DFT results

At the ωB97M-V without VV10//ωB97X-D3(BJ) level, gaseous SF2Cl (name: chlorodifluorosulfur) (remark: not checked against measurements) shows a mean static electronic polarizability of 6.67 Å³. At the ωB97M-V without VV10//ωB97X-D3(BJ) level, gaseous MnCl (name: manganese monochloride) (remark: not checked against measurements) shows a mean static electronic polarizability of 9.06 Å³. According to ωB97M-V without VV10//ωB97X-D3(BJ), gaseous PO(OMe)2 (name: dimethoxooxophosphorus) (remark: not checked against measurements) has a mean static electronic polarizability of 9.19 Å³. At the ωB97M-V without VV10//ωB97X-D3(BJ) level, gaseous MgH(vinyl) (name: hydrido(vinyl)magnesium) (remark: not checked against measurements) shows a mean static electronic polarizability of 8.34 Å³. At the ωB97M-V without VV10//ωB97X-D3(BJ) level, gaseous GeH(OMe)2 (name: hydridodimethoxogermanium) (remark: not checked against measurements) shows a mean static electronic polarizability of 10.3 Å³. At the ωB97M-V without VV10//ωB97X-D3(BJ) level, gaseous OsBr2 (name: osmium dibromide) (remark: not checked against measurements) shows a mean static electronic polarizability of 12.9 Å³. According to ωB97M-V without VV10//ωB97X-D3(BJ), gaseous MoCl2Br (name: bromodichloromolybdenum) (remark: not checked against measurements) has a mean static electronic polarizability of 13.6 Å³. At the ωB97M-V without VV10//ωB97X-D3(BJ) level, gaseous Mo(CO)2(PF3) (name: dicarbonyl(trifluorophosphine)molybdenum) (remark: not checked against measurements) shows a mean static electronic polarizability of 13.9 Å³. According to ωB97M-V without VV10//ωB97X-D3(BJ), gaseous PO(OMe) (name: methoxooxophosphorus) (remark: not checked against measurements) has a mean static electronic polarizability of 6.36 Å³. At the ωB97M-V without VV10//ωB97X-D3(BJ) level, gaseous Si(nBu)Cl2 (name: butyldichlorosilicon) (remark: not checked against measurements) shows a mean static electronic polarizability of 16.0 Å³. According to ωB97M-V without VV10//ωB97X-D3(BJ), gaseous PH2(NEtMe) (name: (ethylmethylamino)phosphine) (remark: not checked against measurements) has a mean static electronic polarizability of 11.2 Å³. According to ωB97M-V without VV10//ωB97X-D3(BJ), gaseous OsO2 (name: osmium dioxide) (remark: not checked against measurements) has a mean static electronic polarizability of 6.55 Å³. At the ωB97M-V without VV10//ωB97X-D3(BJ) level, gaseous SiH3(CH2tBu) (name: (neopentyl)silane) (remark: not checked against measurements) shows a mean static electronic polarizability of 13.6 Å³. At the ωB97M-V without VV10//ωB97X-D3(BJ) level, gaseous GeMe2(iPr) (name: isopropyldimethylgermanium) (remark: not checked against measurements) shows a mean static electronic polarizability of 14.9 Å³. At the ωB97M-V without VV10//ωB97X-D3(BJ) level, gaseous AlOCl2 (name: dichlorooxoaluminium) (remark: not checked against measurements) shows a mean static electronic polarizability of 7.82 Å³. According to ωB97M-V without VV10//ωB97X-D3(BJ), gaseous Cr(acac)3 (name: tris(acetylacetonato)chromium) (remark: not checked against measurements) has a mean static electronic polarizability of 36.3 Å³. At the ωB97M-V without VV10//ωB97X-D3(BJ) level, gaseous MoCp(CO)2 (name: dicarbonyl(cyclopentadienyl)molybdenum) (remark: not checked against measurements) shows a mean static electronic polarizability of 18.6 Å³. According to ωB97M-V without VV10//ωB97X-D3(BJ), gaseous Ta(NEt2)3 (name: tris(diethylamido)tantalum) (remark: not checked against measurements) has a mean static electronic polarizability of 35.0 Å³. At the ωB97M-V without VV10//ωB97X-D3(BJ) level, gaseous BaS (name: barium monosulfide) (remark: not checked against measurements) shows a mean static electronic polarizability of 12.5 Å³. According to ωB97M-V without VV10//ωB97X-D3(BJ), gaseous As(NH2)3 (name: triaminoarsine) (remark: not checked against measurements) has a mean static electronic polarizability of 9.14 Å³. According to ωB97M-V without VV10//ωB97X-D3(BJ), gaseous SnBr (name: tin monobromide) (remark: not checked against measurements) has a mean static electronic polarizability of 11.1 Å³. According to ωB97M-V without VV10//ωB97X-D3(BJ), gaseous RuCpMe (name: (cyclopentadienyl)(methyl)ruthenium) (remark: not checked against measurements) has a mean static electronic polarizability of 15.0 Å³. According to ωB97M-V without VV10//ωB97X-D3(BJ), gaseous AlMe3(PMe3) (name: trimethyl(trimethylphosphine)aluminium) (remark: not checked against measurements) has a mean static electronic polarizability of 19.6 Å³. At the ωB97M-V without VV10//ωB97X-D3(BJ) level, gaseous ReMe3 (name: trimethylrhenium) (remark: not checked against measurements) shows a mean static electronic polarizability of 13.7 Å³.